Computed values

Crystal & Symmetry & System & Theory & Remark & Result \\
\hline
tetragonal PdSn6 & P4/mmm & - & DFT-PBEsol & - & V/N 25 Å³/atom \\
orthorhombic Mg2Pb3S3Se2 & Imm2 & at a pressure of 4 GPa & DFT-HSE06 & - & longest Se bond length in the first coordination shell 2.934 Å; volume change -6.074 % \\
orthorhombic Pt2CuSi & Fmmm & - & PET-OMat-S (machine-learned potential) & - & G_H 43.01 GPa; polycrystalline Young's modulus (Hill) 120.0 GPa; ν_VRH 0.395; longitudinal wave velocity of the polycrystalline aggregate 4.165 km/s; transverse wave speed c_T in a polycrystalline solid 1.733 km/s; Debye temperature from elastic constants 242.4 K \\
cubic Cu3IrCd8 & Pm-3m & with the lattice vectors of Cu3IrIn8 & DFT-r2SCAN & - & average nearest-neighbor distance ⟨d_NN⟩ 2.734 Å; mean bond length between the Cd site and its 4 nearest neighbours 2.734 Å \\
cubic CoCuAs & F-43m & - & WC & - & V/N 14 Å³/atom \\
trigonal InB2NSb2 & P3m1 & - & PET-MAD-S 1.6 (machine-learned potential) & - & softest optical mode frequency at q = 0 (negative if unstable) 63.76 cm-1 \\
tetragonal Li2BaCrO4 & I-42m & two-up, two-down spin sequence & DFT-HSE06 & - & magnetization M 0.0 Bohr magnetons per atom \\
rhombohedral Zn2SbNi3O8 & R-3m & - & PET-OMat-S (machine-learned potential) & not the ground state & C44 61.48 GPa; ν_VRH 0.316; longitudinal wave velocity of the polycrystalline aggregate 6.232 km/s; transverse wave speed c_T in a polycrystalline solid 3.230 km/s; Debye temperature from elastic constants 482.2 K \\